* silver indium telluride [I-42m, tetragonal]: DFT-HSE06 computed band gap 1.7 eV; vs measured: AgInTe2 (chalcopyrite, I-42d): band gap = 0.96 eV
* lithium gallium selenide [I-42d, tetragonal]: DFT-r2SCAN (remark: doubtful: two programs disagree under PBEsol) isotropic average of the lattice thermal conductivity tensor at 300 K 10.33 W/m-K, basal-plane (⊥ c) lattice thermal conductivity at T = 300 K 8.921 W/m-K, lattice thermal conductivity parallel to c (300 K) 13.14 W/m-K, κ_l,avg (300 K, no isotope scattering) 10.73 W/m-K